Computed values

Crystal & Space group & Theory & Result & lab value \\
\hline
Bi$_2$Mg$_2$Ba & P-3m1, No. 164 & r²SCAN & density 5.85 g/cm³; energy above competing phases -101 meV/atom; cohesive energy 2.80 eV/atom & density 5.95 g/cm³ (Al2CaSi2 type, X-ray density) \\
BeSeO4 & I-4 & r²SCAN & density 3.27 g/cm³; energy above competing phases -63 meV/atom; cohesive energy 4.38 eV/atom & - \\
Al$_9$Mn$_2$C$_5$N & P3m1, No. 156 & r²SCAN & density 3.27 g/cm³; energy above competing phases 152 meV/atom; cohesive energy 5.06 eV/atom; states at Fermi level 0.09 per eV per atom & - \\
Th2S3 & Pnma & r²SCAN & density 7.92 g/cm³; energy above competing phases 0 meV/atom; cohesive energy 6.38 eV/atom; states at Fermi level 0.43 per eV per atom & density 7.87 g/cm³ (given as specific gravity) \\
CuBaTeF & P4/nmm, No. 129 & r2SCAN+rVV10 & density 6.40 g/cm³; cohesive energy 4.60 eV/atom & - \\
rhombohedral TbFe₆Ge₄ & R3̄m, #166 & r²SCAN & density 8.35 g/cm³; energy above competing phases 33 meV/atom; states at Fermi level 0.28 per eV per atom & - \\
As$_2$S$_3$ (arsenic trisulfide) & R-3m, No. 166 & r2SCAN+rVV10 & density 4.01 g/cm³; energy above competing phases 100 meV/atom; cohesive energy 3.14 eV/atom & As2S3 (phase not stated): density 3.4 g/cm³ (298 K), cohesive energy 3.32 eV per atom (heats of formation) \\
RhTe$_2$ (rhodium ditelluride) & C2/m, No. 12 & vdW-DF-cx & density 8.42 g/cm³; energy above competing phases -36 meV/atom; states at Fermi level 0.20 per eV per atom & RhTe2 (pyrite, Pa-3): density 8.84 g/cm³ (polycrystal) \\
Zr$_3$B$_3$N & P-3m1, No. 164 & r²SCAN & density 6.43 g/cm³; energy above competing phases 59 meV/atom; cohesive energy 6.98 eV/atom; states at Fermi level 0.27 per eV per atom & - \\
AlBe$_6$CuSe$_8$ & F-43m, No. 216 & HSE & density 4.39 g/cm³; energy above competing phases 54 meV/atom & - \\
Hf2ZnN & P63/mmc & r²SCAN & density 11.69 g/cm³; energy above competing phases 94 meV/atom; cohesive energy 5.84 eV/atom; states at Fermi level 0.37 per eV per atom & - \\
WVAlO$_6$ & P4$_2$nm, No. 102 & r2SCAN+U & density 6.52 g/cm³; energy above competing phases 4 meV/atom & - \\
ZrAl$_4$ZnN$_6$ & Cm, No. 8 & r²SCAN & density 4.24 g/cm³; cohesive energy 5.59 eV/atom & - \\
Ni$_3$Zn$_2$O$_8$ & P6$_3$mc, No. 186 & r2SCAN+U+rVV10 & density 5.80 g/cm³; energy above competing phases 103 meV/atom & - \\
BaNa$_2$O & I4/mmm, No. 139 & r²SCAN & density 2.86 g/cm³; energy above competing phases 26 meV/atom; cohesive energy 3.11 eV/atom; states at Fermi level 0.26 per eV per atom & - \\
NbAlCaO$_5$ & Cc, No. 9 & r²SCAN & density 3.96 g/cm³; energy above competing phases 23 meV/atom; cohesive energy 6.50 eV/atom & - \\
NbON (niobium oxynitride) & Pbca, No. 61 & r2SCAN+rVV10 & density 6.42 g/cm³; energy above competing phases 6 meV/atom; cohesive energy 6.85 eV/atom & - \\
AlLaLi$_2$Se$_4$ & I-42m, No. 121 & r²SCAN & density 4.48 g/cm³; energy above competing phases 33 meV/atom; cohesive energy 4.20 eV/atom & - \\
CsAlSn$_4$Ge & Fdd2 & r²SCAN & density 5.07 g/cm³; energy above competing phases 77 meV/atom; cohesive energy 3.12 eV/atom; states at Fermi level 0.13 per eV per atom & - \\
Co$_4$YLu & F-43m, No. 216 & r²SCAN & density 9.23 g/cm³; energy above competing phases 30 meV/atom; cohesive energy 4.70 eV/atom; states at Fermi level 1.05 per eV per atom & - \\
Ra2ThPt2Au4 & P-3m1 & r²SCAN & density 12.65 g/cm³; energy above competing phases 115 meV/atom; cohesive energy 4.58 eV/atom; states at Fermi level 0.41 per eV per atom & - \\
Ti3MoC4 & Pm-3m & r²SCAN & density 5.90 g/cm³; energy above competing phases 56 meV/atom; cohesive energy 7.03 eV/atom; states at Fermi level 0.33 per eV per atom & - \\
Sn$_2$ZnBr$_6$ & Cm, No. 8 & r²SCAN & density 3.99 g/cm³; cohesive energy 2.64 eV/atom & - \\
Ti$_3$SbB$_3$O$_{13}$ & R3, No. 146 & r²SCAN & density 4.21 g/cm³; cohesive energy 6.24 eV/atom & - \\
MgPtBi & F-43m & DFT-LDA & density 10.92 g/cm³; energy above competing phases 15 meV/atom; states at Fermi level 0.37 per eV per atom & - \\
Mo$_3$PbTe$_3$ & Imma, No. 74 & r2SCAN+rVV10 & density 7.54 g/cm³; energy above competing phases 97 meV/atom; cohesive energy 4.28 eV/atom & - \\
Cu6AgZn6 & I4/mmm & r²SCAN & density 8.77 g/cm³; energy above competing phases 15 meV/atom; cohesive energy 2.78 eV/atom; states at Fermi level 0.24 per eV per atom & - \\
Ga$_2$In$_7$Ni$_9$ & P6/mmm, No. 191 & r²SCAN & density 8.28 g/cm³; energy above competing phases 29 meV/atom; cohesive energy 3.81 eV/atom; states at Fermi level 0.40 per eV per atom & - \\
Si$_{28}$B$_4$C$_{31}$ & P-43m, No. 215 & r²SCAN & density 3.11 g/cm³; energy above competing phases 44 meV/atom; cohesive energy 6.45 eV/atom & - \\
ThSb (thorium monoantimonide) & Fm-3m, No. 225 & r²SCAN & density 9.07 g/cm³; energy above competing phases -66 meV/atom; cohesive energy 5.32 eV/atom; states at Fermi level 0.74 per eV per atom & - \\
Li2SiO3 & Cmc21 & r²SCAN & density 2.55 g/cm³; energy above competing phases -42 meV/atom; cohesive energy 5.46 eV/atom & density 2.54 g/cm³ (single crystal) \\
GeSbSe & P-3m1, No. 164 & rev-vdW-DF2 & density 5.66 g/cm³; energy above competing phases 62 meV/atom; states at Fermi level 0.10 per eV per atom & - \\